Computed values

| Crystal | Case | Functional | Remark | Vertical emission energy for recombination of a conduction band electron with the defect in charge state +2 [eV] | Vertical photoionisation energy for electron release from charge state +1 [eV] |
|---|---|---|---|---|---|
| monoclinic hafnium(IV) oxide | V_O-Ca_Hf associate, oxygen site having 3 hafnium neighbours, mean distance 2.08 Å, excess of spin-up over spin-down worth 0 μB at charge +2 and 1 μB at charge +1, charge +1 relaxed to a metastable form | DD-r²SCAN | one charge is never the lowest (negative U); such values missed their lab check | 1.10 | 3.51 |